First-principles data

Q: What does r2SCAN give for beryllium-site rhenium in wurtzite BeO?
A: The Re–O nearest-neighbour bond length for charge +4 is 1.74 Å, the Re dopant offset from the lattice site at q = +4 is 0.35 Å, the Re–O nearest-neighbour bond length for charge +3 is 1.83 Å, the Re dopant offset from the lattice site at q = +3 is 0.27 Å, the Re–O nearest-neighbour bond length for charge +2 is 1.84 Å and the Re dopant offset from the lattice site at q = +2 is 0.29 Å.

Q: What does HSE06 give for yttrium-site rhenium in YAG (Y₃Al₅O₁₂)?
A: The Re–O nearest-neighbour bond length for charge 0 is 2.23 Å, the Re dopant offset from the lattice site at q = 0 is 0.00 Å, the Re–O nearest-neighbour bond length for charge -1 is 2.03 Å, the Re dopant offset from the lattice site at q = -1 is 0.84 Å, the Re–O nearest-neighbour bond length for charge -2 is 2.07 Å and the Re dopant offset from the lattice site at q = -2 is 1.03 Å.

Q: What does r2SCAN give for niobium-site rhenium in trigonal LiNbO₃ (remark: this charge state isn't settled)?
A: The Re–O nearest-neighbour bond length for charge -4 is 1.97 Å and the Re dopant offset from the lattice site at q = -4 is 0.18 Å.